First-principles data

An ordered monolayer of the alkyne C6H10 (R-C≡CH → RCC* + ½ H2, R = butyl) on pristine Ru(0001) (4.54 molecules per nm², 2 per cell) was studied in rev-vdW-DF2 (remark: this kind of calculation missed its lab check; such tilts were far too large), where its average tail tilt angle from the surface normal equals 45.5 deg.

Within PBEsol + Boltzmann transport with a constant relaxation time, LuAgPb (P-62m) (r2SCAN structure) (remark: the same calculation in r2SCAN missed its lab check on Hall coefficients for a constant mean free path; so anisotropic that a polycrystal's value can lie far from the mean) is found to have a weak-field ordinary Hall coefficient at 295 K with the magnetic field along the a axis of -21.0 ×10⁻¹⁰ m³/C, a 295 K low-field ordinary Hall coefficient (B along c, electrons negative, holes positive) of 175 ×10⁻¹⁰ m³/C and a direction-averaged ordinary low-field Hall coefficient R_H at 295 K (negative for electrons) of 44.3 ×10⁻¹⁰ m³/C.

RbTe6 (C2/c, No. 15) (r2SCAN structure, axes b < a < c) was studied in r2SCAN with spin–orbit coupling (remark: without dispersion, so weakly bound layers or chains may lie too far apart), where its ⟨v_F⟩ equals 12.6 ×10⁵ m/s.

A Na-for-Ga substitution in wurtzite gallium nitride (P6_3mc, No. 186) (charge -2, no free-carrier scattering, 1e20 defects/cm³, averaged over directions) was studied in r2SCAN + T-matrix and Boltzmann transport (remark: this method missed its lab check on dopants that give free carriers), where its lattice thermal conductivity κ_L at 300 K in the mass-only approximation for defect scattering equals 173 W/(m·K).

An O atom (neighbours Ga at 1.86 Å (which has 3 O), Zn at 1.89 Å (4 O), In at 2.11 Å (5 O); 2.93 Å from the defect) at an O vacancy (charge +1; the missing O was bonded to 1 Ga and 3 Zn; nearest metals Ga at 1.7 Å, Zn at 2.1 Å, Zn at 2.4 Å, Zn at 2.7 Å and Zn at 3.3 Å) in a-In–Ga–Zn–O with cation ratio In:Ga:Zn = 1:3:6 was studied in LAK on r2SCAN geometries (remark: a learned potential made the glass; this form is never the stable one in HSE06), where its local s spin magnetization inside the PAW sphere equals 0.007 electrons and its p-electron spin moment of the atom within its PAW sphere equals 0.038 electrons.

An N atom (bonded to 2 C and Zr, and to Ti of the surface; N-C 1.46 to 1.47 Å, N-Zr 2.33 Å, N-surface Ti 2.26 Å; one of 2 alike) of intact adsorbed ZrCp(NMe2)3 on clean TiN(100) surface (coverage 0.86 per nm²) was studied in r2SCAN on r2SCAN+rVV10 geometries (remark: the hole is probably overscreened in this small cell), where its Bader charge on N in the core-hole state, including the charge of the hole equals -1.21 e and its Bader electrons gained by the adsorbate upon core-hole creation (overestimates the charge transfer) equals 0.67.

Within r2SCAN+rVV10, the band of the Si-O stretch of OH bonded to Si (the lower in wavenumber of 2 such; one mode per cell) at the reacting site after the step O-SiH2I* + H2O → O-SiH2(OH)* + HI (earlier: SiH2I2 binds at O-H and loses I as HI) on hydroxylated (101) face of α-cristobalite SiO2 with 4.9 OH nm⁻² present as single silanols (1.6 nm² cell) (remark: such values missed their lab check in r2SCAN+rVV10; the product may have lower forms) is found to have a harm. freq. of 871 cm⁻¹.

An In atom (bonded to 5 O; 2.79 Å from the defect) at interstitial H (charge -1; as a hydroxyl; nearest metals Zn at 2.2 Å, Zn at 2.3 Å, Zn at 2.4 Å, Zn at 2.6 Å and In at 2.8 Å) in amorphous In-Zn-O with In:Zn = 1:3 was studied in r²SCAN (remark: not checked against measurements; a learned potential made the glass; it may ionize in a larger cell; metals trap two of the electrons, and in HSE06 such forms are almost never as stable as charge +1; without the cell's charged background, about 0.2 eV higher per unit of positive charge; with the core hole its sign may differ), where its initial-state In 1s core-level binding energy shift relative to the In average in the defect-free film equals 0.16 eV and its initial-state contribution to the In 1s binding energy shift, referenced to the same atom with no defect present equals 0.05 eV.

Within ωB97M-V//ωB97X-D3(BJ), the gas-phase dissociation TaOF⁺ → TaO⁺ + F (remark: not checked against measurements) is found to have a dissociation energy D_0 of 5.75 eV.

Within HSE06, N at an interstitial site in IGZO (InGaZnO4) (P2/m, No. 10) (with its cations ordered, net spin 2 μB at charge +1 and 1 μB at charge 0, in a metastable form at charge +1) (remark: one charge is never the lowest (negative U); such values missed their lab check) is found to have an energy released on relaxing charge state +1 from the equilibrium geometry of charge state 0 to its own of 1.26 eV, a mean number of phonons emitted (Huang–Rhys factor) on relaxing in charge state +1 from the charge 0 geometry of 38, an effective harmonic phonon energy of the q = +1 potential energy curve in the +1/0 configuration coordinate diagram of 29 meV, an energy released on relaxing charge state 0 from the equilibrium geometry of charge state +1 to its own of 1.43 eV, a mean number of phonons emitted (Huang–Rhys factor) on relaxing in charge state 0 from the charge +1 geometry of 41 and an effective harmonic phonon energy of the q = 0 potential energy curve in the +1/0 configuration coordinate diagram of 32 meV.

Within HSE06, Al-doped polar orthorhombic ZrO2 (Pca2₁) with Al on 12.5% of cation sites, compensating vacancies on 3.12% of O sites, and the dopants filling adjacent cation planes normal to b in turn (stress-free, Zr28Al4O62 cell) (remark: not checked against measurements; the polar phase is strongly distorted) is found to have a computed VBM–CBM gap (counting any defect levels) of 5.3 eV.

Within r2SCAN+rVV10, the reaction Et* + H* → C2H6 (ligand's removal by adsorbed hydrogen; following C2H6 → Et* + H*) on bare Mo(110) surface (1.12 nm² cell) is found to have a zero-point energy correction to the activation energy of 0.00 eV and a ΔZPE of reaction (to separated products) of 0.16 eV.

Within r2SCAN+rVV10, Cl2 adsorbed on Si0.5Ge0.5(100)-(2×1), with one Cl on each dimer atom (coverage 0.82 per nm², reacted: split into 2 × Cl (on Si), 1 Cl-Cl bond opened) (remark: not checked against measurements; one random arrangement of the alloy; other products may be lower) is found to have a reactive adsorption energy E_ads vs. gas-phase adsorbate (more negative = stronger binding) of -1.87 eV.

CsCl-type CaTl (Pm-3m) (r2SCAN structure) was studied in LAK + Boltzmann transport with a constant mean free path (remark: the same calculation in r2SCAN missed its lab check), where its single-band carrier concentration at 295 K from the absolute value of the mean R_H equals 12.7 ×10²² cm⁻³ and its Hall mobility at 295 K normalized to a 1 nm mean free path equals 0.421 cm²/(V s).

Within a collision-limit estimate on PBE0-D3(BJ), the gas-phase reaction [GaCl2(NEtMe)]2 → 2 GaCl2(NEtMe) (remark: not checked against measurements) is found to have a maximum possible log10 k∞ at 200 °C, k∞ in s⁻¹ of -4.2, a maximum possible log10 k∞ at 300 °C, k∞ in s⁻¹ of 0.2 and a maximum possible log10 k∞ at 400 °C, k∞ in s⁻¹ of 3.3.

gaseous TeOF (name: fluorooxotellurium) was studied in r2SCAN-D4//ωB97X-D3(BJ) (remark: not checked against measurements), where its IP_vert equals 9.47 eV, its adiabatic IE equals 9.47 eV, its vertical electron affinity (VEA) equals 1.56 eV and its first VDE of the corresponding monoanion equals 1.84 eV.

Within r2SCAN+rVV10, the reaction InMe3 → InMe2* + Me* (InMe3 = trimethylindium) on amorphous Al2O3 with 7.2 OH/nm² (1.11 nm² cell) (remark: one patch of a glass that a learned potential made; the slab has a lower form) is found to have a d_TS(In–O) of the bond formed in the reaction of 3.10 Å, a d_TS(C–Al) of the bond formed in the reaction of 2.52 Å, an In–C separation at the saddle point for the bond that breaks of 2.27 Å and a TS imaginary frequency (lower bound) of 70 cm⁻¹.

Within r2SCAN+rVV10, N at the coincidence interface between Ru(0001) and bilayer graphene (one solute atom per 0.82 nm², matched at 13:16 surface cells, rotated by 13.9°, graphene strained by -1% and -1%) (remark: not checked against measurements; an idealized interface, with no sites tried inside the graphene; may not be fully relaxed) is found to have an E_seg,FS (interstitial site in bulk Ru, solute on the Ru fracture surface, negative if favourable) of -3.13 eV.

Within r2SCAN+rVV10//rev-vdW-DF2, the reaction CH3NCH* → CH3N* + CH* on Si-terminated TiSi(210) (axes b < c < a) (remark: the same calculation in rev-vdW-DF2 missed its lab check) is found to have a transition-state energy relative to the adsorbed reactant of 0.84 eV.

Within LAK on r2SCAN geometries, an O atom (bonded to 1 In, 1 Ga and 1 Zn; 2.81 Å from the defect) at an O vacancy holding one H (charge +1; as H on metal; the missing O was bonded to 3 Ga; nearest metals Ga at 1.9 Å, Ga at 2.3 Å, Ga at 2.3 Å, Zn at 2.5 Å and Ga at 3.4 Å) in a-In–Ga–Zn–O with cation ratio In:Ga:Zn = 1:2:1 (remark: such values missed their lab check; a learned potential made the glass) is found to have a C_Q(¹⁷O) of 5.36 MHz.

Within LDA, Pca2₁ Hf0.5Zr0.5O2 with 12.5% Yb on cation sites, compensated by vacancies on 3.12% of O sites (stress-free, one quasi-random Hf14Zr14Yb4O62 cell, single domain, axis 1 the long one and 3 along the polarization as counted from fluorite) (remark: not checked against measurements; functionals disagree widely) is found to have an e33 of -0.72 C m⁻².

substitutional Hf on an Ga site near the amorphous Al2O3/amorphous InGa3Zn2O8 interface (2.2 Å into the amorphous InGa3Zn2O8 from interface 1) was studied in r²SCAN (remark: one site in one model; shallow levels aren't counted), where its stable charge state q for any E_F in the a-InGa3Zn2O8 gap equals 1 e.

Within ωB97M-V//ωB97X-D3(BJ), the gas-phase dissociative ionization e⁻ + Te(OMe) → Te + OCH3⁺ (rearranged) + 2 e⁻ (remark: not checked against measurements) is found to have a thermodynamic threshold (T = 0 K) of 9.24 eV.

Within PBE0-D3(BJ)//ωB97X-D3(BJ), the InCl3···HI precursor complex on the gas-phase protolysis pathway to InCl2I + HCl (singlet) (remark: not checked against measurements) is found to have an enthalpy relative to the separated reactants at 298 K of -34.9 kJ/mol.